Calculated properties

crystal & space group & theory & cell volume per atom [Å³/atom] \\
\hline
K2ZrSnTe4 & P2/m & r²SCAN+rVV10 & 33.9 \\